DFT results

Compound & Space group & Case & Theory & Remark & Result \\
\hline
alpha-Al2O3 & R-3c & N on O's site next to a vacancy of O, net spin 0 μB at charge +3 and 1 μB at charge +2, in a metastable form at charge +2 & r2SCAN & it has rearranged away from the named sites; one vibration describes it poorly; such values missed their lab check & effective phonon energy (charge +3, along the +3/+2 configuration coordinate) 42 meV; Huang Rhys factor (charge +2, from the geometry of charge +3) 82; effective phonon energy (charge +2, along the +3/+2 configuration coordinate) 54 meV; emission width at 0 K (electron capture at charge +3) 0.54 eV \\
wurtzite gallium nitride & #186 & calcium atom occupying a gallium lattice site paired with a phosphorus atom occupying a nitrogen lattice site, spin-polarized, total moment 1 μB at charge state +2 and 0 μB at charge state +1, not the lowest-energy structure but a metastable one at charge state +2 & r2SCAN & it has rearranged away from the named sites; one charge is never the lowest (negative U); one charge would lose its carrier to a band; such values missed their lab check & effective phonon energy (charge +2, along the +2/+1 configuration coordinate) 25 meV; relaxation energy (charge +1, from the geometry of charge +2) 0.60 eV; Huang Rhys factor (charge +1, from the geometry of charge +2) 16; effective phonon energy (charge +1, along the +2/+1 configuration coordinate) 32 meV; emission width at 0 K (electron capture at charge +2) 0.42 eV \\